Calculated properties

compound, space group, case, method, remark, result
Ir₃Y₂Zr, No. 123, +1% biaxial strain parallel to (001), BLYP, -, computed VBM–CBM gap 0.0 eV
Cr₇Ge, No. 200, -, r2SCAN meta-GGA, -, E_f 0.3 eV/atom
CuSbSeTe, No. 166, -, PET-OMat-S+D3(BJ) (machine-learned potential), without LO-TO splitting, top zone-centre optical mode 184 cm-1
C5H5ClIAs, P21/m, at 3 GPa, HSE06+D3(BJ), doubtful, average electron effective mass 1.29 mₑ
SrTlO3, Pm-3m, -, AM05, -, computed VBM–CBM gap 0.0 eV
InPbSb, No. 8, -, DFT (PBEsol), -, atomic volume 29 Å^3/atom
CoNiPd₂, No. 139, -, r2SCAN meta-GGA, doubtful: it relaxed to a cell whose proportions differ from the given one's by over 8%, bulk elastic modulus 183 GPa
GePb₅Sn₂, No. 38, -, DFT (PBEsol), -, E_f 0.3 eV/atom
Al₇Cu₆Pd, No. 10, -, DFT-LDA, doubtful: it includes the strain energy of another functional's geometry, E_f -0.3 eV/atom
Al₂Ga₂In₂N₅P, No. 5, -, DFT (PBEsol), -, computed E_g (direct) 0.324 eV
HfMgSc, No. 107, -, WC, -, E_f 0.0 eV/atom
Ag₄Ni₅, No. 139, in the Pd₅Ag₄ lattice, r2SCAN meta-GGA, -, power reflection coefficient at 589 nm 63.09 %; refractive index at 589 nm 1.830; extinction coefficient κ (λ = 589 nm) 3.439; refractive index at 193 nm 0.977; extinction coefficient κ (λ = 193 nm) 1.481